Q: What does r2SCAN+rVV10 give for monoclinic Ca₆As₂PI₃ (space group C2/m)?
A: The energy separation between the two highest valence bands is 0.00 eV.